Computed values

Formula	Space group	Theory	Remark	Theoretical Eg sampled on the k-grid (possibly larger than the full-zone gap, set to 0 when less than 0.1 eV) [eV]
Ni2 P4 Zr9	P4/mbm	PBE	-	0.00
Cr4MnIn	P63mc	PBE	-	0.00
Sm3Co2In9	C2/m	PBE	4f levels left out	0.00
Co1 F5 Li5 O1	Cmmm	r²SCAN	-	0.00
Bi2 Cr3 O9 Sb1	C2/m	PBE+U	-	2.17
F2 O2 Rb1 V1	Pnma	r²SCAN	-	3.62
Cr1 F5 Li1 Na1	P-1	r²SCAN	-	2.49
Ni17 Si8 Sm5	Amm2	PBE	4f levels left out	0.00